DFT results

According to PBE, a thin film exposing the (100) face of TaTiSi₂ (around 7 Å in thickness, indices relative to the ordered structure's axes, outermost Ti exchanged for Nb) has a mean distance to the nearest neighbour of 2.582 Å, a height between the outermost atoms of 5.489 Å and a distance from a replaced site to the nearest atom of the rest of the film of 2.534 Å.
At the CHGNet 0.3.0 (machine-learned potential) level, 2H-CuScO₂ (112̄0) [P6₃/mmc, #194] (4.8 Å thick film) shows a surface energy of 0.78 J/m².